body-centered cubic molybdenum, helium diffusing interstitially, path: the lowest for long-range travel / RPBE (remark: the same calculation in PBEsol missed its lab check) / migration volume (positive if pressure raises the barrier) 0.2 Å³ / slope of the migration barrier with tensile biaxial strain in the (110) plane (minimum over orientations) -34 meV/% / slope of the migration barrier with tensile biaxial strain in the (110) plane (maximum over orientations) 9 meV/% / slope of the migration barrier with tensile strain under uniaxial stress along [100] (minimum over orientations) -13 meV/% / slope of the migration barrier with tensile strain under uniaxial stress along [100] (maximum over orientations) 3 meV/%
bixbyite In2O3 (Ia-3), Na migration by the interstitial mechanism, path: the lowest for long-range travel, charge +1 / HSE (remark: a rival form or path lies close; not checked against measurements) / migration volume (positive if pressure raises the barrier) 5.6 Å³ / slope of the migration barrier with tensile biaxial strain in the (001) plane (minimum over orientations) -96 meV/% / slope of the migration barrier with tensile biaxial strain in the (001) plane (maximum over orientations) -16 meV/% / slope of the migration barrier with tensile strain under uniaxial stress along [110] (minimum over orientations) -97 meV/% / slope of the migration barrier with tensile strain under uniaxial stress along [110] (maximum over orientations) 47 meV/%
diamond-cubic Ge (Fd-3m), P migration by the interstitial mechanism, path: the lowest for long-range travel, charge +1 / HSE (remark: a rival form or path lies close; the same calculation in r2SCAN missed its lab check) / migration volume (positive if pressure raises the barrier) -2.5 Å³ / slope of the migration barrier with tensile biaxial strain in the (001) plane (minimum over orientations) -23 meV/% / slope of the migration barrier with tensile biaxial strain in the (001) plane (maximum over orientations) 70 meV/% / slope of the migration barrier with tensile strain under uniaxial stress along [110] (minimum over orientations) -58 meV/% / slope of the migration barrier with tensile strain under uniaxial stress along [110] (maximum over orientations) 73 meV/%
alpha-aluminium oxide, aluminum-vacancy-assisted migration of aluminum-site zinc, path: the lowest for long-range travel along one line, charge -4 / GGA-PBEsol (remark: the pair may not be bound; a rival form or path lies close; not checked against measurements) / migration volume (positive if pressure raises the barrier) 4.1 Å³ / slope of the migration barrier with tensile biaxial strain in the (001) plane -140 meV/% / slope of the migration barrier with tensile strain under uniaxial stress along [100] (minimum over orientations) -148 meV/% / slope of the migration barrier with tensile strain under uniaxial stress along [100] (maximum over orientations) 39 meV/%
cubic diamond (carbon), nickel diffusing interstitially, path: the lowest for long-range travel, charge 0 / HSE (remark: the same calculation in r2SCAN missed its lab check) / migration volume (positive if pressure raises the barrier) -1.6 Å³ / slope of the migration barrier with tensile biaxial strain in the (001) plane (minimum over orientations) 71 meV/% / slope of the migration barrier with tensile biaxial strain in the (001) plane (maximum over orientations) 90 meV/% / slope of the migration barrier with tensile strain under uniaxial stress along [110] (minimum over orientations) -118 meV/% / slope of the migration barrier with tensile strain under uniaxial stress along [110] (maximum over orientations) 189 meV/%
wurtzite aluminum nitride (P63mc, no. 186), gallium diffusing interstitially, path: the lowest for long-range travel within one plane, charge +3 / HSE (remark: a rival form or path lies close; not checked against measurements) / migration volume (positive if pressure raises the barrier) 5.6 Å³ / slope of the migration barrier with tensile biaxial strain in the (001) plane -31 meV/% / slope of the migration barrier with tensile strain under uniaxial stress along [100] (minimum over orientations) -34 meV/% / slope of the migration barrier with tensile strain under uniaxial stress along [100] (maximum over orientations) 22 meV/%
wurtzite ZnO (P63mc), Si migration by the interstitial mechanism, path: the lowest for long-range travel within one plane, charge +4 / GGA-PBEsol (remark: a rival form or path lies close; not checked against measurements) / migration volume (positive if pressure raises the barrier) 11.7 Å³ / slope of the migration barrier with tensile biaxial strain in the (001) plane -42 meV/% / slope of the migration barrier with tensile strain under uniaxial stress along [100] (minimum over orientations) -55 meV/% / slope of the migration barrier with tensile strain under uniaxial stress along [100] (maximum over orientations) 12 meV/%
zinc-blende gallium(III) arsenide (F-43m, no. 216), fluorine diffusing interstitially, path: the lowest for long-range travel, charge -1 / r²SCAN (remark: this method missed its lab check) / migration volume (positive if pressure raises the barrier) 0.9 Å³ / slope of the migration barrier with tensile biaxial strain in the (001) plane -5 meV/% / slope of the migration barrier with tensile strain under uniaxial stress along [110] (minimum over orientations) -29 meV/% / slope of the migration barrier with tensile strain under uniaxial stress along [110] (maximum over orientations) 24 meV/%
HfO2 (Pca21), Si migration by the interstitial mechanism, path: the lowest for long-range travel along one line, charge +4 / HSE (remark: a rival form or path lies close; not checked against measurements) / migration volume (positive if pressure raises the barrier) -2.7 Å³ / slope of the migration barrier with tensile biaxial strain in the (001) plane 165 meV/% / slope of the migration barrier with tensile strain under uniaxial stress along [100] 100 meV/%
c-silicon, vanadium diffusing interstitially, path: the lowest for long-range travel, charge +2 / GGA-PBEsol (remark: the same calculation in r2SCAN missed its lab check) / migration volume (positive if pressure raises the barrier) 8.8 Å³ / slope of the migration barrier with tensile biaxial strain in the (001) plane (minimum over orientations) -64 meV/% / slope of the migration barrier with tensile biaxial strain in the (001) plane (maximum over orientations) -58 meV/% / slope of the migration barrier with tensile strain under uniaxial stress along [110] (minimum over orientations) -42 meV/% / slope of the migration barrier with tensile strain under uniaxial stress along [110] (maximum over orientations) -12 meV/%